Calculated properties

The reaction Mo(CO)6 → Mo(CO)6* (between the inhibitors) at a full inhibitor layer of isopropanol (bound by iPrOH → C3H7O* + ½ H2; 4.0 per nm²), less one molecule per cell, on bare W(110) (1.48 nm² cell) was studied in rev-vdW-DF2//r2SCAN+rVV10 (remark: not checked against measurements; the inhibitors move aside, over an unknown barrier), where its energy of the adsorbed products relative to the separated reactants equals -3.80 eV.
Within scalar-relativistic r2SCAN, an isolated pair of neutral Cl and Os atoms (lowest electronic state found, head-on collision, by centre-of-mass energy) (remark: not checked against measurements; lacks spin-orbit coupling, which matters here) is found to have a distance of closest approach r_0 at E = 1 eV of 1.677 Å, a distance of closest approach r_0 at E = 3 eV of 1.621 Å, a distance of closest approach r_0 at E = 10 eV of 1.489 Å, a distance of closest approach r_0 at E = 30 eV of 1.300 Å and a distance of closest approach r_0 at E = 100 eV of 1.055 Å.
gaseous Ti(OtBu) (name: (tert-butoxo)titanium) was studied in binary-encounter-Bethe (BEB) theory on Hartree-Fock orbitals with an ωB97M-V threshold (remark: not checked against measurements; Hartree-Fock's electronic state may differ from DFT's; a ground state's spin is unsure), where its σ_ion (total, electron impact, 8 eV) equals 0.973 Å², its σ_ion (total, electron impact, 10 eV) equals 1.90 Å², its σ_ion (total, electron impact, 12 eV) equals 2.63 Å², its σ_ion (total, electron impact, 15 eV) equals 4.07 Å², its σ_ion (total, electron impact, 20 eV) equals 7.35 Å² and its σ_ion (total, electron impact, 30 eV) equals 12.0 Å².
an isolated neutral Zr–Zr atom pair (collision: head-on, energy: CM frame, electronic state: lowest found) was studied in scalar-relativistic ωB97M-V (remark: not checked against measurements), where its distance of closest approach r_0 at E = 1000 eV equals 0.652 Å and its distance of closest approach r_0 at E = 3000 eV equals 0.466 Å.
Within rev-vdW-DF2, CH3CC* → CH2CC* + H* on Al/Sc-terminated Al3Sc(111) is found to have a C-H separation at the saddle point for the dissociating bond of 1.56 Å, an absolute value of the transition-state imaginary frequency, frozen slab of 945 1/cm, a net Bader charge on the adsorbate in the activated complex of -1.80 e and a zero-point energy correction to the forward activation energy of -0.16 eV.
The reaction O-[C3H9Si]* + MoCl5 → O-MoCl4* + [C3H9Si]Cl at a full inhibitor layer of (dimethylamino)trimethylsilane (bound by SiMe3(NMe2) + H* → SiC3H9* + C2H7N; 2.8 per nm²) on Cu2O(100) with a bridging OH density of 5.6 nm⁻², as a model of the native oxide on Cu (surface cell area 1.43 nm²) was studied in rev-vdW-DF2//r2SCAN+rVV10 (remark: not checked against measurements; an unconfirmed saddle; its electronic state is in doubt; the adsorbed precursor is ionized, so this holds only at about one per cell), where its activation barrier from the adsorbed state equals 3.03 eV.
An In atom (bonded to 5 O; to 6 O without the defect; 3.17 Å from the defect) at interstitial H (charge -1; as a hydroxyl; nearest metals Ga at 2.6 Å, In at 2.6 Å, Ga at 2.6 Å, In at 2.7 Å and Ga at 3.1 Å) in amorphous oxide with a metal composition of In:Ga:Zn = 2:2:1 was studied in HSE06 on r2SCAN geometries (remark: such values missed their lab check, which had only other elements; a learned potential made the glass; it may ionize in a larger cell; metals trap two of the electrons, and in HSE06 such forms are almost never as stable as charge +1; the sign means little, as η is near 1), where its ¹¹⁵In NQCC (C_Q) equals -118 MHz.
Within DD-PBE0, V_O defect in amorphous In-Ga-Zn oxide, In/Ga/Zn = 2/3/1 (remark: a learned potential made the glass; not checked against measurements) is found to have a sample-to-sample standard deviation of the long-range migration barrier out of the deepest site, charge state +2 of 0.28 eV.
Within ωB97M-V/C-PCM//B3LYP-D4, the aqueous cleavage of the Si-O bond of Si(OSi(OH)3)2(OH)-OSi(OH)3 (a cluster model of SiO2) by OH⁻ (3 extra explicit H2O, [etchant] = 1 M, associative pathway) (remark: this method missed its lab check) is found to have a free energy of activation ΔG_act (25 °C, max. rise from reactants or any prior minimum) of 62.6 kJ mol⁻¹ and a log10 of the Eyring rate constant per bond (s⁻¹) at 25 °C and 1 M etchant of 1.8.
Ru_Zn in wurtzite zinc(II) oxide (P63mc, hexagonal) (charge +3, spin 1/2, about Cs symmetry, nucleus: Zn with 3 O at 1.89 to 1.96 Å, 3.12 Å from the atom with the most spin) was studied in HSE06 (remark: the isotropic part lacks core polarization), where its isotropic hyperfine coupling constant of ⁶⁷Zn equals 6.19 MHz and its ⁶⁷Zn dipolar hyperfine coupling T (A∥ = a_iso + 2T) equals 0.63 MHz.
Within r2SCAN+rVV10 on rescaled rev-vdW-DF2 geometries, TiAl(110) (γ phase, Al termination) with Br on one top-plane Al site (indices in the basis of the four-atom cell's lattice vectors) (remark: the same calculation in rev-vdW-DF2 missed its lab check on pure metals; the slab may have a lower magnetic state) is found to have an incorporation energy of Br in place of Al (Br supplied by gaseous HBr minus ½ H2, displaced atom going to crystalline Al) of -0.33 eV and a segregation energy relative to the equivalent site 5.5 Å below the surface (negative if this site is favored) of -3.13 eV.
an antiparallel bilayer of ZrS2 on GaSe sliding from AbbA BaC to AbbA CbA stacking (stacking listed bottom to top, anions in uppercase, layers strained to a common in-plane lattice constant) was studied in rev-vdW-DF2 (remark: not checked against measurements), where its unit-cell parameter equals 3.720 Å, its Δ(V_vac,top − V_vac,bottom) equals -5.8 mV and its switchable vertical polarization in 2D (half the absolute difference in areal dipole density between the two states) equals 0.026 pC/m.